Hf3InN in Pm-3m
functional: PBEsol
remark: without LO-TO splitting
highest phonon wavenumber at q = 0 (without LO–TO splitting): 493 cm-1

Rb3WO3F3 in R3
functional: PBEsol
B0: 32 GPa

Te4Sb3AsCl4 in Cm
functional: PET-MAD-S 1.6+D3(BJ) (machine-learned potential)
remark: without LO-TO splitting
highest phonon wavenumber at q = 0 (without LO–TO splitting): 244 cm-1

Cu3Au-type Pt3In
functional: PBEsol
electrical resistivity at 300 K: 20 μΩ-cm

Hf2V2CN2 in Imm2
functional: PET-OMat-S (machine-learned potential)
volume: 12 Å³ per atom

MgCdZn2S4 in Cm, biaxially strained by +1.6% in the (001) plane
functional: HSE06
computed direct band gap: 3.031 eV

K3H2Cl in P-3m1
functional: HSE06+BSE
binding energy Eb of the lowest-energy direct exciton: 1.258 eV
E_opt (first bright exciton): 3.693 eV
RI at 589 nm (incl. excitons): 1.880

Ca2Cu2AsSb in P-6m2, biaxially strained by +1.2% in the (10-10) plane
functional: MACE-MPA-0 (machine-learned potential)
energy relative to the unstrained structure: 1.994 meV atom⁻¹
average of the two in-plane principal stresses (tension taken as positive): 1.182 GPa

Hg8S3Se5 in R3m
functional: r2SCAN
volume: 28 Å³ per atom

YRuIn5 in P4/mmm
functional: r2SCAN
electrical resistivity at 300 K: 19 μΩ-cm

Hg2SnGeAs4 in I-4
functional: LAK
remark: doubtful: it includes the strain energy of another functional's geometry
ΔEf: 0.1 eV/atom

VPd2 in Immm, under uniaxial strain of -1.6% in the [001] direction
functional: PBEsol
remark: without LO-TO splitting
highest phonon wavenumber at q = 0 (without LO–TO splitting): 234 cm-1

YZr3Al8 in P3m1
functional: AM05
ΔEf: -0.5 eV/atom

GaSF in R3m, at 8 GPa
functional: rVV10
remark: without LO-TO splitting
highest phonon wavenumber at q = 0 (without LO–TO splitting): 606 cm-1

MgZn3Se2Te2 in P3m1, -2.4% biaxial strain in the (0001) plane
functional: vdW-DF2
computed band gap: 0.3 eV

MoRuHg in I4mm
functional: PBEsol
D(E) averaged from about 0.2 eV below to about 0.2 eV above EF: 0.765 states/eV per atom
mean magnitude of the group velocity on the Fermi surface: 4.135 10⁵ m/s
G_Hill: 79.49 GPa
Hill Young's modulus EH: 206.9 GPa
single-crystal elastic constant C11: 308.8 GPa
single-crystal elastic constant C12: 92.69 GPa

VRuPtAu in Pmmm
functional: OFR2
remark: doubtful
ΔEf: -0.1 eV/atom

ZrNi5As in P4/mmm
functional: r²SCAN+rVV10
D(E) averaged from about 0.2 eV below to about 0.2 eV above EF: 0.464 states/eV per atom

hcp cobalt, under uniaxial strain of +1% in the [1-100] direction
functional: r2SCAN
remark: doubtful: the result may have an error that comes from the set-up or the analysis; without LO-TO splitting
highest phonon wavenumber at q = 0 (without LO–TO splitting): 128 cm-1

TaPd2Ga in P4/mmm
functional: WC
volume: 15 Å³ per atom

MgAlGaSnAs4 in I-4
functional: HSE06
minimum optical phonon frequency ω_min at the Γ point (imaginary modes negative): 76.98 cm-1

Cu2NiSiS3Te in Cm
functional: HISS
largest on-site spin moment: 1.604 Bohr magnetons

Hf3TaCN3 in Pm-3m
functional: r2SCAN
D(E) averaged from about 0.2 eV below to about 0.2 eV above EF: 0.294 states/eV per atom

antiperovskite Sr3SnO in Pm-3m
functional: r²SCAN+rVV10
volume: 27 Å³ per atom